First-principles data

According to r²SCAN, a Zn atom (bonded to 4 O; 3.88 Å from the defect) at interstitial H (charge +1; as a hydroxyl; nearest metals Ga at 2.4 Å, Ga at 2.5 Å, Zn at 2.7 Å, Ga at 3.0 Å and Ga at 3.1 Å) in amorphous InGaZnO4 (remark: such values missed their lab check; a learned potential made the glass; the sign means little, as η is near 1) has a ⁶⁷Zn C_Q of 20.5 MHz and an electric-field-gradient (EFG) asymmetry η of 0.90.

According to HSE06 on r2SCAN geometries, a Zn atom (bonded to 4 O; 3.46 Å from the defect) at an O vacancy (charge +2; the missing O was bonded to 2 In and 1 Zn; nearest metals Zn at 2.1 Å, In at 2.4 Å, In at 2.4 Å, Zn at 3.0 Å and In at 3.3 Å) in a-InGaZnO (In:Ga:Zn = 5:1:6) (remark: such values missed their lab check; a learned potential made the glass; includes a lasting rearrangement of the glass) has a ⁶⁷Zn C_Q of 18.3 MHz.

At the r²SCAN level, a Zn atom (bonded to 4 O; 3.25 Å from the defect) at an O vacancy (charge 0; the missing O was bonded to 3 In and 1 Zn; nearest metals In at 1.9 Å, In at 2.2 Å, Zn at 2.3 Å, In at 2.3 Å and Zn at 3.2 Å) in a-InGaZnO (In:Ga:Zn = 4:2:3) (remark: such values missed their lab check; a learned potential made the glass; it may ionize in a larger cell) shows a ⁶⁷Zn C_Q of 14.2 MHz and an electric-field-gradient (EFG) asymmetry η of 0.18.

At the LAK on r2SCAN geometries level, a Zn atom (bonded to 4 O; 2.51 Å from the defect) at interstitial H (charge -1; as a hydroxyl; nearest metals Zn at 2.5 Å, Zn at 2.6 Å, In at 2.7 Å, In at 2.9 Å and Zn at 2.9 Å) in a-InGaZnO (In:Ga:Zn = 2:1:3) (remark: such values missed their lab check; a learned potential made the glass; it may ionize in a larger cell; metals trap two of the electrons, and in HSE06 such forms are almost never as stable as charge +1) shows a ⁶⁷Zn C_Q of 38.7 MHz.

At the HSE06 on r2SCAN geometries level, a Zn atom (bonded to 4 O; 3.33 Å from the defect) at interstitial H (charge -1; as H on metal; nearest metals Zn at 1.7 Å, Zn at 1.8 Å, In at 2.2 Å, Zn at 3.3 Å and Zn at 3.3 Å) in In-Zn-O in the amorphous phase (In:Zn at. ratio 1:1) (remark: such values missed their lab check; a learned potential made the glass; usually not the lowest form at this charge; includes a lasting rearrangement of the glass) shows a ⁶⁷Zn C_Q of -24.8 MHz.

At the r²SCAN level, a Zn atom (bonded to 4 O; 3.02 Å from the defect) at interstitial H (charge +1; as a hydroxyl; nearest metals Ga at 2.4 Å, Ga at 2.6 Å, Zn at 2.6 Å, Zn at 2.6 Å and Zn at 2.6 Å) in Ga-Zn-O in the amorphous phase (Ga:Zn at. ratio 1:1) (remark: such values missed their lab check; a learned potential made the glass; includes a lasting rearrangement of the glass) shows a ⁶⁷Zn C_Q of -7.2 MHz and an electric-field-gradient (EFG) asymmetry η of 0.23.

According to r²SCAN, a Zn atom (neighbours O at 1.98, 1.99 and 2.23 Å; H at 1.65 Å; nearest metal Ga at 3.10 Å; 1.65 Å from the defect) at interstitial H (charge -1; as H on metal; nearest metals Zn at 1.6 Å, In at 2.0 Å, In at 3.3 Å, Ga at 3.4 Å and In at 3.6 Å) in amorphous In-Ga-Zn oxide (In:Ga:Zn = 2:2:1) (remark: such values missed their lab check; a learned potential made the glass; usually not the lowest form at this charge; includes a lasting rearrangement of the glass; the sign means little, as η is near 1) has a ⁶⁷Zn C_Q of 16.4 MHz and an electric-field-gradient (EFG) asymmetry η of 0.96.

According to HSE06 on r2SCAN geometries, a Zn atom (bonded to 4 O at 1.95 to 2.08 Å) in amorphous In-Ga-Zn oxide (In:Ga:Zn = 1:1:2) (defect-free, quenched sample 6) (remark: such values missed their lab check; a learned potential made the glass) has a ⁶⁷Zn C_Q of 17.9 MHz.

At the HSE06 on r2SCAN geometries level, a Zn atom (bonded to 4 O; 3.92 Å from the defect) at an O vacancy holding two H (charge +2; as one H on metal and a hydroxyl; the missing O was bonded to 2 In and 2 Zn; nearest metals In at 2.2 Å, In at 2.6 Å, Zn at 2.7 Å, Zn at 3.0 Å and In at 3.8 Å) in a-InGaZnO (In:Ga:Zn = 2:1:2) (remark: such values missed their lab check; a learned potential made the glass; the structure isn't a minimum in HSE06) shows a ⁶⁷Zn C_Q of 21.6 MHz.

According to HSE06 on r2SCAN geometries, a Zn atom (bonded to 4 O at 1.96 to 2.07 Å) in In-Zn-O in the amorphous phase (In:Zn at. ratio 2:1) (defect-free, quenched sample 1) (remark: such values missed their lab check; a learned potential made the glass) has a ⁶⁷Zn C_Q of 20.5 MHz.

According to r2SCAN with semicore states, a Zn atom (bonded to 5 O at 1.96 to 2.44 Å) in a-InGaZnO (In:Ga:Zn = 1:1:4) (defect-free, quenched sample 2) (remark: such values missed their lab check; a learned potential made the glass) has a ⁶⁷Zn C_Q of 26.4 MHz.

According to HSE06 on r2SCAN geometries, a Zn atom (bonded to 4 O; 3.21 Å from the defect) at an O vacancy (charge 0; the missing O was bonded to 1 In and 2 Ga; nearest metals Ga at 1.6 Å, Ga at 1.6 Å, In at 2.1 Å, Zn at 3.2 Å and In at 3.2 Å) in a-InGaZnO (In:Ga:Zn = 2:1:1) (remark: such values missed their lab check; a learned potential made the glass; the sign means little, as η is near 1) has a ⁶⁷Zn C_Q of -27.2 MHz.

At the HSE06 on r2SCAN geometries level, a Zn atom (bonded to 4 O; 3.67 Å from the defect) at an O vacancy holding one H (charge +1; as H on metal; the missing O was bonded to 1 In and 3 Zn; nearest metals Zn at 1.7 Å, In at 2.1 Å, Zn at 2.2 Å, Zn at 2.5 Å and Zn at 3.1 Å) in In-Zn-O in the amorphous phase (In:Zn at. ratio 1:3) (remark: such values missed their lab check; a learned potential made the glass) shows a ⁶⁷Zn C_Q of 24.2 MHz.

At the r²SCAN level, a Zn atom (bonded to 4 O at 1.97 to 2.11 Å) in a-InGaZnO (In:Ga:Zn = 1:3:2) (defect-free, quenched sample 4) (remark: such values missed their lab check; a learned potential made the glass; the sign means little, as η is near 1) shows a ⁶⁷Zn C_Q of 14.8 MHz and an electric-field-gradient (EFG) asymmetry η of 0.93.

At the LAK on r2SCAN geometries level, a Zn atom (bonded to 4 O at 1.89 to 2.20 Å) in amorphous Ga-Zn oxide (Ga:Zn = 1:5) (defect-free, quenched sample 2) (remark: such values missed their lab check; a learned potential made the glass) shows a ⁶⁷Zn C_Q of 21.3 MHz.

At the r²SCAN level, a Zn atom (bonded to 4 O; 3.68 Å from the defect) at interstitial H (charge -1; as a hydroxyl; nearest metals Zn at 2.5 Å, Zn at 2.5 Å, In at 2.5 Å, Zn at 2.6 Å and Zn at 2.8 Å) in In-Zn-O in the amorphous phase (In:Zn at. ratio 1:2) (remark: such values missed their lab check; a learned potential made the glass; metals trap two of the electrons, and in HSE06 such forms are almost never as stable as charge +1) shows a ⁶⁷Zn C_Q of -22.5 MHz and an electric-field-gradient (EFG) asymmetry η of 0.31.

At the r2SCAN with semicore states level, a Zn atom (bonded to 4 O at 1.93 to 2.04 Å) (the lower in coupling of 2 such) in amorphous In-Ga-Zn oxide (In:Ga:Zn = 5:1:3) (defect-free, quenched sample 3) (remark: such values missed their lab check; a learned potential made the glass) shows a ⁶⁷Zn C_Q of -13.3 MHz.

According to r²SCAN, a Zn atom (bonded to 4 O; 3.84 Å from the defect) at interstitial H (charge +1; as a hydroxyl; nearest metals Zn at 2.4 Å, Zn at 2.5 Å, Zn at 2.5 Å, Zn at 2.6 Å and Zn at 2.7 Å) in In-Zn-O in the amorphous phase (In:Zn at. ratio 1:5) (remark: such values missed their lab check; a learned potential made the glass; includes a lasting rearrangement of the glass) has a ⁶⁷Zn C_Q of -15.7 MHz and an electric-field-gradient (EFG) asymmetry η of 0.73.

At the r²SCAN level, a Zn atom (bonded to 5 O; 2.69 Å from the defect) at an O vacancy (charge 0; the missing O was bonded to 3 In and 1 Zn; nearest metals In at 1.9 Å, In at 2.0 Å, In at 2.4 Å, Zn at 2.7 Å and Ga at 3.6 Å) in a-InGaZnO (In:Ga:Zn = 4:1:1) (remark: such values missed their lab check; a learned potential made the glass; it may ionize in a larger cell) shows a ⁶⁷Zn C_Q of -24.6 MHz and an electric-field-gradient (EFG) asymmetry η of 0.79.

At the HSE06 on r2SCAN geometries level, a Zn atom (bonded to 5 O at 1.97 to 2.15 Å) in a-InGaZnO (In:Ga:Zn = 3:1:2) (defect-free, quenched sample 7) (remark: such values missed their lab check; a learned potential made the glass) shows a ⁶⁷Zn C_Q of -16.5 MHz.

At the r²SCAN level, a Zn atom (bonded to 4 O at 1.96 to 2.10 Å) in a-InGaZnO (In:Ga:Zn = 1:2:1) (defect-free, quenched sample 4) (remark: such values missed their lab check; a learned potential made the glass) shows a ⁶⁷Zn C_Q of 23.7 MHz and an electric-field-gradient (EFG) asymmetry η of 0.40.

At the r²SCAN level, a Zn atom (bonded to 4 O at 1.94 to 2.03 Å) in Ga-Zn-O in the amorphous phase (Ga:Zn at. ratio 2:1) (defect-free, quenched sample 2) (remark: such values missed their lab check; a learned potential made the glass) shows a ⁶⁷Zn C_Q of 28.4 MHz and an electric-field-gradient (EFG) asymmetry η of 0.10.